Computed values

r2SCAN run on Li₂MgF₄ (lithium magnesium fluoride) (space group P4₁22, no. 91), (110) facet finished: surface energy per unit area = 0.64 J/m2
r2SCAN run on Sc2NiSi3 (space group Pmmn), (001) surface, no spin finished: work function φ = 2.55 eV
r2SCAN+rVV10 run on Sc5Tl4 (space group P63/mcm) finished: density = 8.36 g/cm3, energy relative to the most stable decomposition products = 2 meV atom⁻¹, cohesive energy per atom = 3.78 eV atom⁻¹, total DOS at the Fermi energy = 0.64 per eV per atom
r2SCAN run on BNi₃Si (31-1) surface (space group C2/m, no. 12), no spin finished: work function φ = 5.05 eV
r2SCAN+rVV10 run on NdTe (neodymium telluride) (space group Fm-3m, no. 225) finished: formation energy per atom = -1.69 eV atom⁻¹ [experiment: formation enthalpy -72 kcal/mol (298 K)]
r2SCAN+rVV10 run on BiNaSSe (010) surface (space group C2/m, no. 12) finished: electron affinity χ from a semilocal functional = 3.85 eV, semilocal ionisation potential IP = E_vac − E_V = 4.79 eV
r2SCAN run on Sr₃GaP₃ (strontium gallium phosphide) (space group Cmce, no. 64), neutral Sr vacancy (V_Sr), Sr-rich finished: formation enthalpy = 4.69 eV
r2SCAN run on BaSrTi₂O₆ (barium strontium titanium oxide) (space group P4/mmm, no. 123) finished: density = 5.61 g/cm3, energy relative to the most stable decomposition products = 5 meV atom⁻¹, cohesive energy per atom = 6.45 eV atom⁻¹
r2SCAN+rVV10 run on BaBiGdO₆Sr (space group P-1, no. 2) finished: density = 7.35 g/cm3, energy relative to the most stable decomposition products = 13 meV atom⁻¹, cohesive energy per atom = 5.50 eV atom⁻¹
r2SCAN run on Pd-Ga compound Pd₁₃Ga₅ (space group C2/m, no. 12) finished: density = 10.89 g/cm3, energy relative to the most stable decomposition products = -3 meV atom⁻¹, cohesive energy per atom = 4.30 eV atom⁻¹, total DOS at the Fermi energy = 0.25 per eV per atom
HSE06 run on Ge₂KLuO₆ (space group C2/c, no. 15) finished: computed smallest direct band-gap energy E_g,dir = 5.42 eV
r2SCAN run on Ba₇PdW₈O₃₂ (barium palladium tungsten oxide) (space group P1, no. 1), (01-1) facet finished: surface energy per unit area = 0.47 J/m2
HSE06 run on CoSb2-type IrN₂ finished: computed E_g = 1.15 eV
r2SCAN run on Zn15TcO16 (space group Cm), (001) surface finished: surface energy per unit area = 1.00 J/m2
PBEsol run on Ca₂₃ZnSn₄O₃₂ (calcium zinc tin oxide) (space group Cmmm, no. 65) finished: total magnetic moment per atom = 0.00 μB per atom
r2SCAN run on Ti-V-Mn compound Ti₃V₂Mn₃ (space group Immm, no. 71) finished: density = 6.25 g/cm3, energy relative to the most stable decomposition products = 45 meV atom⁻¹, cohesive energy per atom = 4.24 eV atom⁻¹, total DOS at the Fermi energy = 0.77 per eV per atom